Computed values

We ran r2SCAN on r2SCAN+rVV10 geometries on 2H-MoSe2 (P63/mmc) with Re on 4.17% of the Mo sites (6.7×10²⁰ cm⁻³) (bulk layered crystal, periodic array of neutral dopants, at the undoped r2SCAN+rVV10 lattice, no spin-orbit coupling) (remark: not checked against measurements) and found that its height of the conduction valley at 0.25 of the K-to-H distance above the conduction band minimum in the pristine host is 0.179 eV, its energy depth of the K valence valley under the valence band edge, undoped host is 0.323 eV and its doped-minus-undoped depth of the valence valley at K below the valence band edge is 0.000 eV.
We ran HSE06 on r2SCAN+rVV10 geometries on hexagonal 2H-WS2 (P63/mmc) with W sites 4.17% occupied by Hf (7.7×10²⁰ dopants/cm³) (bulk layered host at its undoped r2SCAN+rVV10 lattice constants, regularly spaced neutral dopants, without spin-orbit effects) (remark: not checked against measurements) and found that its height of the conduction valley at 0.25 of the K-to-H distance above the conduction band minimum in the pristine host is 0.122 eV and its Δ(E_valley − E_CBM) on doping for the conduction valley at fraction 0.25 from K toward H is 0.027 eV.
We ran r2SCAN on r2SCAN+rVV10 geometries on hexagonal 2H-WS2 (P63/mmc) with S sites 2.08% occupied by Cl (7.7×10²⁰ dopants/cm³) (bulk, supercell with neutral dopants, fixed undoped r2SCAN+rVV10 lattice, Wyckoff site symmetry 3m, spin-orbit coupling omitted) (remark: not checked against measurements; another form is close in energy, and other methods may prefer it) and found that its height of the conduction valley at 0.25 of the K-to-H distance above the conduction band minimum in the pristine host is 0.168 eV and its Δ(E_valley − E_CBM) on doping for the conduction valley at fraction 0.25 from K toward H is 0.093 eV.
We ran LAK on r2SCAN+rVV10 geometries on hexagonal 2H-MoSe2 (P63/mmc) with Se sites 1% occupied by Te (3.2×10²⁰ dopants/cm³) (bulk layered host at its undoped r2SCAN+rVV10 lattice constants, regularly spaced neutral dopants, without spin-orbit effects) (remark: not checked against measurements) and found that its height of the conduction valley at 0.25 of the K-to-H distance above the conduction band minimum in the pristine host is 0.172 eV, its Δ(E_valley − E_CBM) on doping for the conduction valley at fraction 0.25 from K toward H is 0.011 eV, its energy depth of the K valence valley under the valence band edge, undoped host is 0.315 eV and its doped-minus-undoped depth of the valence valley at K below the valence band edge is -0.005 eV.
We ran LAK on r2SCAN+rVV10 geometries on hexagonal 2H-WSe2 (P63/mmc) with Se sites 2.08% occupied by Ge (6.7×10²⁰ dopants/cm³) (bulk layered host at its undoped r2SCAN+rVV10 lattice constants, regularly spaced neutral dopants, without spin-orbit effects) (remark: not checked against measurements) and found that its height of the conduction valley at 0.25 of the K-to-H distance above the conduction band minimum in the pristine host is 0.263 eV, its Δ(E_valley − E_CBM) on doping for the conduction valley at fraction 0.25 from K toward H is -0.010 eV and its energy depth of the K valence valley under the valence band edge, undoped host is 0.222 eV.